| Formula | Space group | System | Method | Remark | Result |
|---|---|---|---|---|---|
| 4H-SiC | P6_3mc, no. 186 | substitutional vanadium impurity at the Si site, 4H polytype, charge 0, spin 1/2, on the quasi-cubic site of Si, about Cs symmetry, nucleus: Si with 4 C at 1.87 to 1.89 Å, 3.09 Å from the atom with the most spin, mean of 2 alike, the lower in isotropic coupling's size of 2 such | DD-PBE0 on HSE06 geometries | - | Voronoi atomic spin population ρ 0.000 electrons |
| ferroelectric orthorhombic HfO2 | - | substitutional Ti impurity at the Hf site, charge +2, spin 1, about C1 symmetry, nucleus: Hf with 7 O at 2.02 to 2.28 Å, 2.28 Å from the atom with the most spin | HSE06 | a lower, rearranged state exists; the electron may be partly the host's own | Voronoi atomic spin population ρ -0.010 electrons; p-projected spin magnetization within the atom's PAW sphere -0.001 electrons; N_d↑ − N_d↓ in the atom's PAW sphere -0.010 electrons |